Calculated properties

formula	space group	system	theory	result
IrPd	#141	-	r²SCAN	mass density 17.21 g/cm3; mean nearest-neighbor separation 2.729 Å; a-axis lattice constant 3.867 Å; c lattice constant 7.705 Å; mean bond length between the Pd site and its 12 nearest neighbours 2.731 Å
Ta7Cr	#139	-	r²SCAN	mass density 15.87 g/cm3; mean nearest-neighbor separation 2.798 Å; a-axis lattice constant 4.592 Å; c lattice constant 13.09 Å; mean first-shell distance at the Ta site 2.954 Å
SnHg5Se3TeS2	Cm	-	GGA-PBEsol	mass density 9.214 g/cm3; mean nearest-neighbor separation 2.736 Å; a-axis lattice constant 13.38 Å; unit-cell parameter b 4.039 Å; c lattice constant 11.36 Å; β (conventional cell) 114.5 °
Ta3Rh	#63	-	r²SCAN	mass density 16.00 g/cm3; mean nearest-neighbor separation 2.764 Å; a-axis lattice constant 6.476 Å; unit-cell parameter b 9.095 Å; c lattice constant 4.551 Å; mean bond length between the Ta site and its 14 nearest neighbours 2.978 Å
UPt4Cu	F-43m	-	GGA-PBEsol	mass density 17.92 g/cm3; mean nearest-neighbor separation 2.748 Å; a-axis lattice constant 7.375 Å; mean bond length between the Cu site and its 16 nearest neighbours 3.090 Å
Hf4Ni4BiSb3	#38	-	r²SCAN+D3(BJ)	mass density 10.16 g/cm3; mean nearest-neighbor separation 2.565 Å
YReCo4	#216	-	r²SCAN	mass density 10.28 g/cm3; mean nearest-neighbor separation 2.573 Å; a-axis lattice constant 6.912 Å; mean bond length between the Co site and its 6 nearest neighbours 2.444 Å
NbRuCo2	Amm2	-	GGA-PBEsol	mass density 10.32 g/cm3; mean nearest-neighbor separation 2.525 Å; a-axis lattice constant 4.192 Å; unit-cell parameter b 5.265 Å; c lattice constant 9.095 Å; mean bond length between the Ru site and its 12 nearest neighbours 2.608 Å
TaSn3S4Te4	#6	-	r²SCAN+D3(BJ)	mass density 5.440 g/cm3; mean nearest-neighbor separation 2.628 Å; a-axis lattice constant 6.685 Å; unit-cell parameter b 3.737 Å; c lattice constant 14.37 Å; β (conventional cell) 90.56 °
Ca5N2SeS	#8	-	HSE	mass density 2.928 g/cm3; mean nearest-neighbor separation 2.489 Å; a-axis lattice constant 13.21 Å; unit-cell parameter b 4.665 Å; c lattice constant 7.606 Å; β (conventional cell) 124.8 °
CdFe3N4	Pc	-	GGA-PBEsol	mass density 6.710 g/cm3; mean nearest-neighbor separation 1.839 Å; a-axis lattice constant 5.440 Å; unit-cell parameter b 6.212 Å; c lattice constant 5.211 Å
RbTlAg2Te2	P-3m1	P-3m1 order with 62% unlike pairs	HSE	mass density 6.356 g/cm3; mean nearest-neighbor separation 3.073 Å; a-axis lattice constant 9.607 Å; c lattice constant 9.948 Å